{"compound": "α-Al2O3", "space_group": "R-3c", "system": "Ge on Al's site next to Zn on Al's site, charge +1, spin 1/2, about C1 symmetry, nucleus: Al with 6 O at 1.85 to 1.95 Å, 1.86 Å from the atom with the most spin", "method": "hybrid DFT (HSE06)", "remark": "the isotropic part lacks core polarization", "smallest-magnitude principal value of the ²⁷Al hyperfine tensor [MHz]": -10.4, "aluminum-27 A-tensor principal value ranked second by magnitude [MHz]": -10.4, "principal ²⁷Al hyperfine coupling of largest magnitude [MHz]": -11.7}